DFT results

Task: estimate the RPBE//r2SCAN+rVV10 result for 4H-SiC(0001):H (1 ML H on the top Si layer) after substitution of 1.0 H nm⁻² by Br (surface unit cell of 0.98 nm²) (remark: on the hexagonally stacked one of this polytype's two terraces; r2SCAN+rVV10 missed its lab check on level shifts).
Answer: vacuum potential energy step change from the unmodified surface, relative to the deep-slab potential 0.13 eV

Q: What does DFT-r2SCAN give for TaAl$_{3}$ (tantalum trialuminide) (I4/mmm) (D0₂₂, ideal shear in the (110)[1$\bar{1}$0] system, relaxed (other stresses zero)) (remark: past the first instability in r2SCAN)?
A: The true (Cauchy) shear stress when sheared by 17.5% is 11.4 GPa, the true (Cauchy) shear stress when sheared by 18.8% is 11.6 GPa, the true (Cauchy) shear stress when sheared by 21% is 11.3 GPa and the true (Cauchy) shear stress when sheared by 24.5% is 9.22 GPa.

Task: estimate the DFT-r2SCAN result for interstitial Co (Co$_{\mathrm{i}}$) in zinc-blende ZnS (F$\bar{4}$3m).
Answer: Co–S nearest-neighbour bond length for charge +2 2.30 Å and Co–S nearest-neighbour bond length for charge 0 2.19 Å

Q: What does transition-state theory on RPBE with r2SCAN+rVV10's prefactor give for a single Ni adatom at a triangular-microfacet step edge (B step) on the (0001) face of Os (remark: the same calculation in r2SCAN+rVV10 missed its lab check on barriers)?
A: The per-path rate constant for interlayer hopping down the step at 25 °C is 570000 s⁻¹, the per-path rate constant for interlayer hopping down the step at 100 °C is 1.2e+07 s⁻¹, the per-path rate constant for interlayer hopping down the step at 250 °C is 4.1e+08 s⁻¹ and the per-path rate constant for interlayer hopping down the step at 400 °C is 2.8e+09 s⁻¹.

Q: What does DFT-r2SCAN give for Be on the Nb site (BeNb) in NbN (niobium nitride) (P$\bar{6}$m2) (remark: not checked against measurements)?
A: The solution energy of Be relative to bulk Be and bulk Nb is 3.64 eV.

Task: estimate the DFT-r2SCAN result for an O vacancy with added 2 F near the interface of orthorhombic Hf0.5Zr0.5O2(100) on amorphous Al2O3 (0.7 Å into the amorphous Al2O3 from interface 1) (remark: one site in one model; a lower structure may be missing; not checked against measurements).
Answer: binding energy (positive if bound) relative to 2 separate atoms of interstitial F 4.5 Å into the amorphous Al2O3 (Fermi level at the VBM of orthorhombic Hf0.5Zr0.5O2) 4.18 eV and binding energy (positive if bound) relative to 2 separate atoms of interstitial F 4.5 Å into the amorphous Al2O3 (Fermi level at mid-gap of orthorhombic Hf0.5Zr0.5O2) 3.59 eV

Task: estimate the HSE06 on r2SCAN geometries result for an O atom (bonded to 2 In and 1 Ga; 2.31 Å from the defect) at an O vacancy with one H 2.5 Å away (charge -1; as H on metal; the missing O was bonded to 2 In, 1 Ga and 1 Zn; the metals nearest to the vacant site are In at 1.6 Å, Ga at 1.7 Å, Zn at 2.3 Å, In at 2.6 Å and In at 3.5 Å) in amorphous In-Ga-Zn-O (In:Ga:Zn = 2:3:1) (remark: such values missed their lab check; a learned potential made the glass; metals trap two of the electrons, and in HSE06 such forms are almost never as stable as charge +1).
Answer: ¹⁷O quadrupolar coupling constant C_Q 5.31 MHz

Task: estimate the DFT-r2SCAN result for Cl at an interstitial site in amorphous In-Ga-Zn oxide (In:Ga:Zn = 5:1:3 at. ratio) (charge -1, as a chloride ion, with Cl bonded to In at 2.75 Å, In at 2.77 Å, In at 2.81 Å) (remark: a learned potential made the glass).
Answer: harmonic frequency of the defect's highest localized mode with the host clamped 227 1/cm and atoms-in-molecules (AIM) charge on that chlorine atom -0.72 e

Task: estimate the r2SCAN+rVV10 with HSE06 band edges result for Pd on the Mg site (PdMg) in ordered Mg$_{0.5}$Zn$_{0.5}$Se (P$\bar{4}$m2) (ordered alloy) (remark: less sure for a partly filled d or f shell; a charge may not be stable; the host's gap may be too narrow).
Answer: charge-state transition level (-1/-2) referenced to the VBM 2.87 eV and charge-state transition level (-1/-2) under the CBM 0.08 eV

Q: What does DFT-r2SCAN give for interstitial Co in HfSiO4 (I41/amd) (in the lowest form on its migration path) (remark: a rival form or path lies close; not checked against measurements)?
A: The defect relaxation volume for q = 0 is 7.0 Å3.

Task: estimate the DFT-r2SCAN result for grain-boundary diffusion of Mn along the (10$\bar{1}$1)[1$\bar{2}$10] symmetric tilt boundary of hcp Ru (remark: this method missed its lab check).
Answer: relative stability of substitutional Mn (energy above the lowest-energy Mn state there) 0.00 eV, energy difference between the substitutional Mn–vacancy pair on Ru sites and the most stable state of Mn there 1.98 eV and energy of the Mn interstitial/interstitialcy relative to the lowest-energy Mn configuration there 4.15 eV

Task: estimate the r2SCAN+rVV10//rev-vdW-DF2 result for atomic I adsorbed on Co/Si-terminated CoSi(100) precovered with 1.3 iPr-amd per nm² (1.56 nm² cell, iPr-amd: N,N'-diisopropylacetamidinate) (remark: the same calculation in rev-vdW-DF2 missed its lab check on clean surfaces; the slab's lower magnetic state isn't used; the clean surface's cell may differ in width).
Answer: adsorption energy relative to that on the clean surface (positive = destabilized) -0.09 eV

Task: estimate the r2SCAN+rVV10 result for zinc blende AlN co-doped with 8.33% Sr and 8.33% Hf on the cation sites (no applied stress, one SQS realization with cell contents Al$_{40}$Sr$_{4}$Hf$_{4}$N$_{48}$).
Answer: average effective coordination number of N 3.7 and mean interatomic distance from N to its bonded neighbors 1.918 Å

Q: What does r2SCAN on r2SCAN+rVV10 geometries give for V-doped 2H-WSe$_{2}$ (P63/mmc) with 4.17% of W sites substituted (6.7×10²⁰ cm⁻³) (ordered uncharged dopants in a bulk layered crystal, r2SCAN+rVV10-optimized lattice of the undoped material, spin-orbit effects ignored) (remark: the same calculation in HSE06 missed its lab check)?
A: The calculated Δ(E$_{C}$ − E$_{V}$) on doping for the host-like band edges is -0.049 eV.

Q: What does DFT-r2SCAN give for vacancy-assisted Zn migration in Al$_{3}$Ni$_{2}$ (P$\bar{3}$m1) (substitutional on the Al site, paired with V_Al) (remark: not checked against measurements)?
A: The solute–vacancy binding energy (positive = attractive) is -0.01 eV.

Task: estimate the r2SCAN+rVV10 result for the reaction O(surface) + F2(g) → 2 F(surface) + 1/2 O2(g) on reconstructed, F-bearing fluorinated wurtzite ZnO(10$\bar{1}$0) after substitution of F for O (0.7 O sites per nm², 2 F per site) (surface unit cell of 1.34 nm²) (remark: not checked against measurements).
Answer: mean reaction energy between zero coverage and this coverage -4.05 eV

Task: estimate the HSE06 on r2SCAN geometries result for a Ga atom (bonded to 5 O at 1.87 to 2.02 Å) in amorphous In-Ga-Zn-O (In:Ga:Zn = 1:4:1) (undefected host, quenched structure no. 6) (remark: such values missed their lab check; a learned potential made the glass).
Answer: gallium-71 quadrupolar coupling C_Q -14.8 MHz

Q: What does DFT-HSE06 give for oxygen interstitial near the heterointerface of an amorphous La$_{2}$O$_{3}$ film on amorphous SiO$_{2}$ (interface 1, depth 5.3 Å into a-La$_{2}$O$_{3}$, CN(La) = 3 and CN(O) = 1 for charge +2, CN(La) = 4 for charge -2) (remark: one site in one model; a metastable level; includes a wider rearrangement of the stack; the defect moves or rebonds away from this site; this method missed its lab check)?
A: The (-1/-2) charge transition level above the VBM of amorphous La$_{2}$O$_{3}$ is 1.08 eV, the separation between the amorphous La$_{2}$O$_{3}$ conduction-band edge and the -1/-2 trap level, E$_{C}$ − E$_{t}$ is 3.65 eV, the (-1/-2) charge transition level above the VBM of amorphous SiO$_{2}$ is 3.22 eV and the separation between the amorphous SiO$_{2}$ conduction-band edge and the -1/-2 trap level, E$_{C}$ − E$_{t}$ is 4.25 eV.

Task: estimate the transition-state theory on r2SCAN+rVV10 with PBEsol's prefactor result for a single Co adatom on Ti(0001) under 1.5% of biaxial compression (remark: not checked against measurements; functionals disagree on its spin; only a scale, as the barrier is under 3 kT).
Answer: per-path rate constant for hopping in the lowest-barrier direction at 100 °C 2.3e+11 s⁻¹, per-path rate constant for hopping in the lowest-barrier direction at 250 °C 4.7e+11 s⁻¹ and per-path rate constant for hopping in the lowest-barrier direction at 400 °C 7e+11 s⁻¹

Task: estimate the r2SCAN ΔSCF result for a Ga atom (neighbours O at 1.82, 1.83, 1.84 and 1.97 Å; nearest metal Ga at 3.07 Å; 2.31 Å from the defect) at interstitial H (charge +1; as a hydroxyl; nearest metals Ga at 2.3 Å, In at 2.6 Å, In at 2.6 Å, Ga at 2.7 Å and Ga at 2.7 Å) in In-Ga-O in the amorphous phase (In:Ga at. ratio 1:2) (remark: not checked against measurements; a learned potential made the glass; without the cell's charged background, about 0.2 eV higher per unit of positive charge).
Answer: Ga 2p core-level binding energy shift relative to the Ga average in the defect-free film 0.13 eV

Task: estimate the rev-vdW-DF2 result for an adlayer of chd on Al/Ru-terminated RuAl(110) (1.77 nm² cell, chd: 1,3-cyclohexadiene).
Answer: φ (coverage 2.3 nm⁻²) 3.73 eV, average Bader charge per adsorbate at a coverage of 2.3 nm⁻² -0.52 e, φ (coverage 3.4 nm⁻²) 3.55 eV, average Bader charge per adsorbate at a coverage of 3.4 nm⁻² -0.55 e, φ (coverage 3.9 nm⁻²) 3.49 eV and average Bader charge per adsorbate at a coverage of 3.9 nm⁻² -0.53 e

Q: What does DFT-r2SCAN give for vacancy-assisted Rh migration in MoP (molybdenum phosphide) (P$\bar{6}$m2) (substitutional on the P site, paired with V_P)?
A: The net Bader charge of the Rh atom in the transition state is -0.66 e, the magnetic moment of Rh at the transition state is 0 Bohr magnetons, the V$_{rel}$ (saddle point) is 2.0 Å3, the closest Rh-Mo contact in the saddle-point configuration is 2.51 Å and the closest Rh-P contact in the saddle-point configuration is 3.14 Å.

Q: What does DFT-r2SCAN give for a Ga atom (neighbours O at 1.92, 1.95, 2.06 and 2.09 Å; H at 1.54 Å; nearest metal Ga at 3.02 Å; 1.54 Å from the defect) at an O vacancy holding one H (charge -1; as H on metal; the missing O was bonded to 3 Ga; nearest metals Ga at 1.6 Å, Ga at 1.7 Å, Ga at 2.1 Å, Ga at 3.2 Å and Ga at 3.6 Å) in amorphous Ga-Zn oxide (Ga:Zn = 5:1) (remark: not checked against measurements; a learned potential made the glass; metals trap two of the electrons; without the cell's charged background, about 0.2 eV higher per unit of positive charge; with the core hole its sign may differ)?
A: The Ga 1s XPS binding energy shift (initial-state approximation) referenced to the mean of all Ga sites in the defect-free film is -0.23 eV and the defect-induced initial-state shift in the Ga 1s binding energy of the same atom is -0.54 eV.

Q: What does PBEsol with spin-orbit coupling give for an NbOI2-type monolayer of NbOI2 (at +4% strain along the metal-oxygen chain axis with the other axis held, relaxed from a polar start) (remark: not checked against measurements)?
A: The calculated energy band gap is 1.06 eV.

Q: What does optB88-vdW//rev-vdW-DF2 give for the surface reaction H$_{2}$O_ads → OH_ads + H_ads on Ti$_{5}$Si$_{3}$(0001), Si/Ti termination (remark: the same calculation in rev-vdW-DF2 missed its lab check; the program warned about an electronic state)?
A: The E$_{a}$ from the adsorbed reactant is 0.26 eV and the energy of the activated complex relative to the reactant in the gas phase is -0.65 eV.

Q: What does HISS give for oxygen interstitial near the heterointerface of an amorphous ZrO$_{2}$ film on amorphous Al$_{2}$O$_{3}$ (3.2 Å inside a-ZrO$_{2}$ from interface 2, coordinated by 2 O (q = +2) or 3 Zr (q = -2), E$_{F}$ = E$_{V}$ of a-ZrO$_{2}$, O$_{2}$ molecule reference) (remark: one site in one model; not checked against measurements)?
A: The formation energy (q = +1) is -0.97 eV, the formation energy (q = 0) is 0.78 eV and the formation energy (q = -2) is 5.34 eV.

Q: What does DFT-HSE06 give for substitutional hafnium (Hf_In) near the interface in an amorphous HfO$_{2}$-on-In$_{3}$GaZn$_{2}$O$_{8}$ stack, both layers amorphous (3.1 Å deep in the a-In$_{3}$GaZn$_{2}$O$_{8}$ layer measured from interface 1, bonded to 5 O) (remark: one site in one model)?
A: The net spin polarization N↑ − N↓ in charge state +1 is 0.00 Bohr magnetons, the shortest bond distance from the Hf atom, to a neighbouring O, charge state +1 is 1.961 Å and the IAO charge on the hafnium atom (q = +1) is 1.55 e.

Task: estimate the optB86b-vdW on r2SCAN geometries result for a substitutional Rh impurity (RhIr) in Ir (iridium) (Fm$\bar{3}$m) (remark: not checked against measurements).
Answer: solution energy of Rh relative to bulk Rh -0.09 eV

Q: What does rev-vdW-DF2//r2SCAN+rVV10 give for the reaction Zr* + 4 F* + 2 CO(g) → Zr vacancy + ZrF4(CO)2(g) at a top Zr atom (originally bonded to 6 F) on ZrF$_{4}$ (amorphous) (surface unit cell of 1.39 nm²) (remark: not checked against measurements; one site of one small amorphous model)?
A: The overall reaction energy, normalised to the number of atoms removed is 1.91 eV.

Q: What does LAK on r2SCAN geometries give for an O atom (bonded to 4 Zn; 3.08 Å from the defect) at interstitial H (charge -1; as a hydroxyl; nearest metals Zn at 2.4 Å, Zn at 2.7 Å, Zn at 2.7 Å, In at 2.8 Å and In at 2.9 Å) in In-Zn-O in the amorphous phase (In:Zn at. ratio 2:1) (remark: such values missed their lab check; a learned potential made the glass; it may ionize in a larger cell; metals trap two of the electrons, and in HSE06 such forms are almost never as stable as charge +1; includes a lasting rearrangement of the glass)?
A: The ¹⁷O quadrupolar coupling constant C_Q is -2.38 MHz.

Task: estimate the r2SCAN+rVV10 result for substitutional Co–Te vacancy complex, with Co at the Mo site, in freestanding monolayer 2H-MoTe$_{2}$ (remark: such values missed their lab check).
Answer: acceptor ionization energy (0/-1) 0.69 eV, charge-state transition level (0/-1) under the CBM 0.48 eV, ε(0/-1) − E$_{vac}$ -4.39 eV, charge-state transition level (-1/-2) referenced to the VBM 1.33 eV, charge-state transition level (-1/-2) under the CBM -0.16 eV and ε(-1/-2) − E$_{vac}$ -3.74 eV

Q: What does RPBE//r2SCAN+rVV10 give for the reaction N(g) → N(surface) on CoSi$_{2}$(111) with Si–Co–Si trilayer termination and 0.9 N atoms nm⁻² adsorbed on the initially clean surface (surface unit cell of 1.10 nm²) (remark: not checked against measurements; a rebuilt layer, which a real surface needn't reach; r2SCAN+rVV10's magnetism here may be an artefact)?
A: The mean reaction energy between zero coverage and this coverage is -4.68 eV.